Computed values

monoclinic ordered Hf0.5Zr0.5O2 (Pc), (Si(Hf)–Ta(Hf)) defect complex, alloy with ordered site occupancy; hybrid DFT (HSE06) (remark: some electrons of Si_Hf–Ta_Hf(-2) may be the host's own; some electrons of Si_Hf(-2) may be the host's own); complex binding energy (Si(Hf)²⁻ + Ta(Hf)⁰ ⇌ (Si(Hf)–Ta(Hf))²⁻, energy cost of separating the pair): 0.19 eV
tetragonal Ca4Bi2O (I4/mmm), V(Ca)⁰ defect, 4c site (0, 0.5, 0), under Ca-rich conditions; r²SCAN+rVV10; unrelaxed E_form: 4.30 eV; net moment change: 0.0 μB
cubic scandia, (N(O)–H(i)) defect complex; PBE0 (remark: N_O–H_i(+5) may not be converged); complex binding energy (N(O)⁴⁺ + H(i)⁺ ⇌ (N(O)–H(i))⁵⁺, energy cost of separating the pair): -0.73 eV
α-Al2O3 (R-3c), Hf on Al's site next to N on O's site; PBE0; metastable (3+/2+) charge transition level above the VBM: 0.80 eV
orthorhombic Cu2CdSiTe2Se2 (Fmm2), V(Cd) defect, in the growth environment that most promotes this defect; r²SCAN+rVV10 with HSE06 band edges; defect formation energy E^f for a mid-gap Fermi level: 0.51 eV
LaAu2 (P6/mmm), (10-10) surface, ending in Au over La; DFT (r2SCAN); Δz of surface Au (positive away from the slab center): -0.03 angstrom
orthorhombic Na2S2O6·2H2O (011) (Pnma), top layer H, then O, from the bulk band edges; hybrid DFT (HSE06); EA: 0.72 eV
zinc-blende gallium antimonide, (Be(Ga)–Ga(Sb)) defect complex; DFT (r2SCAN); lowest total energy found for defects 5.09 Å apart minus that of the nearest pair in the -3 charge state: -0.52 eV
Sc2TeO6 (P42/mnm), self-trapped electron; DFT (r2SCAN); polaron self-trapping energy: 0.73 eV; depth of the level below the bottom of the conduction band: 2.00 eV; strain energy of the distorted lattice: 1.27 eV; migration barrier: 0.41 eV
Pt0.857W0.143Se2 (P-3m1), random alloy; r²SCAN+rVV10; average Pt–Se bond length: 2.52 angstrom; average W–Se bond length: 2.57 angstrom
cubic Sc2GeSe4 (Fd-3m), Mn(Ge) defect; r²SCAN+rVV10 with HSE06 band edges (remark: Its formation energy is below zero at every Fermi level, so either the crystal takes up this defect in bulk, or a competing phase that would limit it isn't listed); number of unpaired electrons (q = 0): 5
monoclinic Hg2CdS3 (Cc), V(Hg)⁰ defect, 4a site (0.0, 0.08, -0.0), Hg-rich conditions; r²SCAN+rVV10; formation energy: 2.28 eV